Q: What does PBE+D3(BJ) give for 2H-WSe2 (P63/mmc) (at 1.5 GPa)?
A: The lowest optical phonon frequency at Γ (imaginary shown as negative) is 30.57 cm-1 and the mean electronic dielectric constant ε_∞ is 13.50.